Simulation summary

Cu1 Ni1 Ru2 [#99] was studied in DFT (r2SCAN), where its formation energy equals 0.16 eV per atom. Within SCAN+rVV10, KLiZrF6 [P312] is found to have a formation energy of -3.70 eV per atom.